DFT results

crystal  space group  functional  remark  net magnetization [μ_B/atom]
NiO36Sr18Ti8  No. 69  r2SCAN  -  0.00
PbSi2Se2  P-3m1  r2SCAN+rVV10  -  0.00
Ba5Pd4S  No. 71  r2SCAN  -  0.00
Na4Cu2O3  Cmcm  r2SCAN+U  -  0.00
SeTa2  No. 129  r2SCAN  -  0.00
BiHfVO6  P21212  r2SCAN  -  0.00
BiBr3  R-3c  r2SCAN  -  0.00
Cu5O12Rb5  No. 12  r2SCAN+U  -  0.00
Li2CuNi7TiO11  P1  r2SCAN  -  0.00
PdSi64  No. 215  r2SCAN  -  0.00
ErNi2P2  I4/mmm  r2SCAN  4f moments left out  0.00
Hg3Se7Zn4  No. 173  r2SCAN  -  0.00
PdSnZr  No. 216  r2SCAN  -  0.00
Ag2MgTe2  No. 43  r2SCAN+rVV10  -  0.00
Cu4MnSn  No. 216  r2SCAN  -  0.00
Fe3Co4  I4/mmm  r2SCAN  -  2.28
MAB phase AlB2Mo2  No. 65  r2SCAN+rVV10  -  0.00
BeSnAsP  Cc  HSE06  -  0.00
MoO5Sr3  No. 123  r2SCAN+rVV10  -  0.00
MgNa2S4Zr  No. 10  r2SCAN  -  0.00
F2H4MgSr2  No. 139  r2SCAN  -  0.00
Cs2NaNiPd2RhTe6  No. 12  r2SCAN+rVV10  -  0.00
Cl6ErHgRb  No. 149  r2SCAN+rVV10  4f moments left out  0.00
PtSe3Sn  No. 62  r2SCAN+rVV10  -  0.00
Au2PdSe6Si2  No. 55  r2SCAN+rVV10  -  0.00
chalcopyrite MgSb2Sn  -  HSE06+D3  -  0.00
BiHLa2NO2SbTh2  No. 25  HSE06  -  0.00
CuO6Ta2  No. 71  r2SCAN+U  -  0.00
KMgO4P  No. 173  PBEsol  -  0.00
As4BrRb3Zn4  No. 123  r2SCAN  -  0.00
BiSc2Te  No. 57  r2SCAN+rVV10  -  0.00
In4As3Te  I-42m  r2SCAN+rVV10  -  0.00